{"formula": "non-crystalline Al2O3 with 7.2 surface OH groups per square nanometer", "case": "reaction C11H19O2* + H2 → Hthd + H* at a full inhibitor layer of 2,2,6,6-tetramethyl-3,5-heptanedione (enol) (bound by Hthd + OH* → C11H19O2* + H2O; 1.8 per nm²), 1.11 nm² cell, gas at 10 Pa", "xc": "transition-state theory on ωB97M-V//r2SCAN+rVV10", "remark": "r2SCAN+rVV10 missed its lab check on layers' densities and losses; one patch of a glass that a learned potential made; the slab has a lower form", "250 °C desorption rate constant of the gaseous product, as log10(k/s⁻¹)": 11.7}
{"formula": "bare (0001) face of ruthenium", "case": "reaction Hf(NMe2)4 → C8H23HfN4* + H* (by C-H scission; Hf(NMe2)4 = tetrakis(dimethylamido)hafnium) at a full inhibitor layer of 1-hexene (bound by BuCHCH2 → C6H11* + ½ H2; 4.4 per nm²), less one molecule per cell,, 1.57 nm² cell", "xc": "r2SCAN+rVV10", "remark": "not checked against measurements", "ΔETS (vs. separated reactants) [eV]": 0.12, "Ea from the adsorbed state [eV]": 1.18, "change in transition-state energy due to the inhibitor (inhibited − uninhibited, most favorable site on each) [eV]": 3.69, "reaction energy to the adsorbed products, relative to the separated reactants [eV]": -0.53}
{"formula": "bare W(110)", "case": "tetrakis(dimethylamido)hafnium adsorbed on a full inhibitor layer of pinacolborane (bound by HBpin → BC6H12O2* + ½ H2; 2.7 per nm²), less one molecule per cell,, 1.48 nm² cell", "xc": "transition-state theory on r2SCAN+rVV10", "remark": "not checked against measurements; with estimated vibrations", "molecular desorption activation energy from the local Arrhenius slope at 250 °C [eV]": 1.06, "log10 of the attempt frequency for molecular desorption in s⁻¹ at 250 °C": 19.1, "log10 of the rate coefficient for molecular desorption in s⁻¹ at 150 °C": 6.5, "log10 of the rate coefficient for molecular desorption in s⁻¹ at 250 °C": 8.9, "log10 of the rate coefficient for molecular desorption in s⁻¹ at 350 °C": 10.5}
{"formula": "bare TiN(100)", "case": "reaction Ru(tmm)(CO)3 → Ru(tmm)(CO)2* + CO* (Ru(tmm)(CO)3 = tricarbonyl(trimethylenemethane)ruthenium) at a full inhibitor layer of 1,2-ethanedithiol (bound by ethanedithiol → C2H5S2* + ½ H2; 3.4 per nm²), less one molecule per cell,, 1.78 nm² cell, gas at 10 Pa", "xc": "transition-state theory on r2SCAN+rVV10", "remark": "not checked against measurements; from a constrained structure, not a true saddle; its electronic state is in doubt; other bonds change too; the product can fall back, so it assumes a further step that takes 1 s; the reference layer relaxed to a lower form; the top may be a constrained point on the way into the layer; with estimated vibrations", "log₁₀ of the net reaction rate per surface site (s⁻¹) at 150 °C, side reactions ignored": -16.5, "log₁₀ of the net reaction rate per surface site (s⁻¹) at 250 °C, side reactions ignored": -15.9, "log₁₀ of the net reaction rate per surface site (s⁻¹) at 350 °C, side reactions ignored": -15.5}
{"formula": "amorphous SiO2 with a methylated surface, used as a model of SiOCH, having 2.8 Si-CH3 and 1.4 OH per square nanometer", "case": "bis(acetylacetonato)dicarbonylruthenium adsorbed on a full inhibitor layer of acetic acid (bound by AcOH + OH* → C2H3O2* + H2O; 0.7 per nm²), 1.45 nm² cell", "xc": "HSE06-D3(BJ)//r2SCAN+rVV10", "remark": "not checked against measurements; crowded by its periodic images; one patch of a glass that a learned potential made; the slab may have a lower form", "molecular adsorption energy (negative if bound) [eV]": -1.07}
{"formula": "bare (111) face of copper", "case": "bis(ethylcyclopentadienyl)ruthenium adsorbed on a full inhibitor layer of 1,2,4-triazole (bound by triazole → C2H2N3* + ½ H2; 5.4 per nm²), 1.48 nm² cell", "xc": "rev-vdW-DF2//r2SCAN+rVV10", "remark": "not checked against measurements", "molecular adsorption energy (negative if bound) [eV]": -0.78}
{"formula": "pristine cubic TaN(100), distorted", "case": "full inhibitor layer of ethanol (bound by EtOH → C2H5O* + ½ H2), 1.54 nm² cell, 7.8 molecules per nm²", "xc": "r2SCAN+rVV10", "remark": "its electronic state is in doubt", "widest opening diameter with the most weakly bound molecule removed [Å]": 0.8, "surface coverage θ from the molecules' van der Waals radii": 1, "largest pinhole diameter [Å]": 0.0, "average layer height above the surface, taken at the molecules' uppermost atoms [Å]": 4.4}
{"formula": "amorphous HfO2 with a surface F density of 6.7 nm⁻²", "case": "bis(cyclopentadienyl)ruthenium adsorbed, 1.19 nm² cell", "xc": "transition-state theory on HSE06-D3(BJ)//r2SCAN+rVV10", "remark": "not checked against measurements; one patch of a glass that a learned potential made; the slab has a lower form", "molecular desorption activation energy from the local Arrhenius slope at 250 °C [eV]": 1.18, "log10 of the rate coefficient for molecular desorption in s⁻¹ at 150 °C": 2.7, "log10 of the rate coefficient for molecular desorption in s⁻¹ at 250 °C": 5.4, "log10 of the rate coefficient for molecular desorption in s⁻¹ at 350 °C": 7.2, "log10 of the rate coefficient for molecular desorption in s⁻¹ at 450 °C": 8.5}
{"formula": "a-Si3N4 with 4.3 NH2/nm² and 4.3 NH/nm²", "case": "tricarbonyl(trimethylenemethane)ruthenium adsorbed on a full inhibitor layer of 1,2-ethanedithiol (bound by ethanedithiol + NH2* → C2H5S2* + NH3; 3.4 per nm²), 1.16 nm² cell", "xc": "transition-state theory on r2SCAN+rVV10", "remark": "not checked against measurements; one patch of a glass that a learned potential made; the reference layer relaxed to a lower form; the slab has a lower form; with estimated vibrations", "log10 of the rate coefficient for molecular desorption in s⁻¹ at 150 °C": 12.6}
{"formula": "disordered RuO2 layer on Ru(0001), with 3.8 OH per nm² (a model of ruthenium's native oxide)", "case": "bis(ethylcyclopentadienyl)ruthenium adsorbed, 1.57 nm² cell", "xc": "transition-state theory on r2SCAN+rVV10", "remark": "not checked against measurements; one patch of a glass that a learned potential made", "molecular desorption activation energy from the local Arrhenius slope at 250 °C [eV]": 1.18, "log10 of the attempt frequency for molecular desorption in s⁻¹ at 250 °C": 17.4, "log10 of the rate coefficient for molecular desorption in s⁻¹ at 150 °C": 3.3, "log10 of the rate coefficient for molecular desorption in s⁻¹ at 250 °C": 6.0, "log10 of the rate coefficient for molecular desorption in s⁻¹ at 350 °C": 7.8, "log10 of the rate coefficient for molecular desorption in s⁻¹ at 450 °C": 9.1}
{"formula": "bare (110) face of molybdenum", "case": "reaction [C12H28NSi]* + MoCl5 → Cl* + [C12H28NSi]MoCl4* at a full inhibitor layer of (dimethylamino)dimethyl(octyl)silane (bound by SiMe2(nOct)(NMe2) → SiC12H28N* + ½ H2; 2.6 per nm²), 1.54 nm² cell", "xc": "r2SCAN+rVV10", "remark": "not checked against measurements; from a constrained structure, not a true saddle; the top may be a constrained point on the way into the layer", "ΔETS (vs. separated reactants) [eV]": -0.87}
{"formula": "hydroxyl-covered hexagonal La2O3(0001) (OH coverage 10.0 nm⁻²)", "case": "reaction C4H9S* + H* → BuSH at a full inhibitor layer of butanethiol (bound by BuSH + OH* → C4H9S* + H2O; 5.8 per nm²), 1.20 nm² cell", "xc": "transition-state theory on r2SCAN+rVV10", "remark": "this method missed its lab check on layers' densities and losses; the slab has a lower form; the surface has many forms, and lower ones may exist", "250 °C desorption rate constant of the gaseous product, as log10(k/s⁻¹)": 10.4}